Simulation summary

r2SCAN+rVV10 gives the polar Pca2₁ phase of HfO$_2$ with 3.12 cat.% Sr and compensating vacancies on 1.56% of O sites ((111) film at 0% biaxial strain, one quasi-random Hf31SrO63 cell) an effective number of nearest neighbors of Sr of 6.3, a mean bond length at Sr sites of 2.435 Å, an effective number of nearest neighbors of Hf of 6.7, a mean bond length at Hf sites of 2.128 Å, an effective number of nearest neighbors of O of 3.4 and a mean bond length at O sites of 2.129 Å.
r2SCAN+rVV10 gives the polar Pca2₁ phase of ZrO$_2$ with 3.12 cat.% Sr and compensating vacancies on 1.56% of O sites (clamped to the polar phase's (001) plane at -2% biaxial strain, in its own lowest orientation, one quasi-random Zr31SrO63 cell) an effective number of nearest neighbors of Sr of 6.2, a mean bond length at Sr sites of 2.443 Å, an effective number of nearest neighbors of Zr of 6.6, a mean bond length at Zr sites of 2.141 Å, an effective number of nearest neighbors of O of 3.3 and a mean bond length at O sites of 2.142 Å.